La2ZrPt4Ge3 [P-4m2, tetragonal] by r²SCAN → resistivity–mean free path product along the worst axis 32.4 ×10⁻¹⁶ Ω m²
Ni5CuZn3 [P-62m, hexagonal] by r²SCAN → resistivity–mean free path product along the worst axis 10.3 ×10⁻¹⁶ Ω m², current spin polarisation P 24 %
CsTa2S4 [Pnnm, orthorhombic] by r²SCAN+rVV10 → V_zz(Cs) -16.2 ×10²¹ V/m², cesium electric field gradient (EFG) asymmetry parameter 0.36, magnitude of the Cs quadrupole coupling constant 1.34 MHz, frequency of the uppermost Cs NQR line 0.284 MHz, V_zz(Ta) -9.21 ×10²¹ V/m², tantalum electric field gradient (EFG) asymmetry parameter 0.44
Sc2Pd3Ge2 [C2/m] by r²SCAN → nearest-neighbour Ge–Ge distance 2.47 angstrom, distance between the nearest palladium and germanium atoms 2.48 angstrom, distance between the nearest scandium and germanium atoms 2.72 angstrom
EuV2Al20 [Fd-3m, cubic] by r²SCAN → Al 3p orbital occupancy per atom 2.1, occupied Al 3p band centre relative to E_F -4.29 eV
TaRuTe4 [Pmn21, orthorhombic] by r²SCAN+rVV10 → resistivity–mean free path product along the worst axis 145 ×10⁻¹⁶ Ω m²
ScHfZn6 [Amm2, orthorhombic] by r²SCAN → resistivity–mean free path product along the worst axis 23.3 ×10⁻¹⁶ Ω m²
LaAg2TeO6 [P21/c, monoclinic] by r²SCAN → magnetic moment 0.1 μ_B/atom
SrCuAu [P-6m2, hexagonal] by r²SCAN → reflectance (λ = 450 nm) 49 %, reflectance (λ = 550 nm) 48 %, reflectance (λ = 633 nm) 50 %, reflectance (λ = 650 nm) 49 %
magnesium gallate [Cm, monoclinic] by r²SCAN shifted to the HSE06 gap → long-wavelength limit of the optical refractive index n_∞ 1.82, electronic contribution to the dielectric constant 3.30, 589 nm refractive index 1.84, Δn (long-wavelength limit) 0.013, optical birefringence at 589 nm 0.013, Abbe number 46; vs experimental value: MgGa2O4 (spinel, Fd-3m): refractive index 1.88 (single crystal, at 600 nm, ellipsometry)
La2Th2S7 [Imm2, orthorhombic] by HSE → calculated band gap E_g 1.4 eV
Na7O2I3 [I4/mmm, tetragonal] by r²SCAN shifted to the HSE06 gap → long-wavelength limit of the optical refractive index n_∞ 1.80, electronic contribution to the dielectric constant 3.24, 589 nm refractive index 1.85, Δn (long-wavelength limit) 0.002, optical birefringence at 589 nm 0.002, Abbe number 22
CaPt2Al4 [Pnma] by r²SCAN → ratio of absorption cross-section to particle volume for a small sphere suspended in water at wavelengths of 400 to 700 nm 28 μm²/μm³, ratio of absorption cross-section to particle volume for a small sphere suspended in water at wavelengths of 700 to 1350 nm 3.3 μm²/μm³
Co2NiIrGa4 [R-3m, rhombohedral] by r²SCAN → bulk modulus 182 GPa
C6H11N3O6 [P-1, triclinic] by r²SCAN+rVV10 shifted to the HSE06 gap → absorption threshold for vertical transitions at α = 1 μm⁻¹ 4.63 eV, calculated absorption onset energy minus bandgap 0.13 eV, absorption threshold for vertical transitions at α = 10 μm⁻¹ 5.13 eV, direct optical absorption coefficient α at λ = 589 nm 0.00 per μm, ideal solar cell efficiency for a 0.5 μm thick absorber with direct absorption only 0.0 %
TaNb6Mo5 [Cmmm] by r²SCAN → density of states at the Fermi energy 0.65 per eV per atom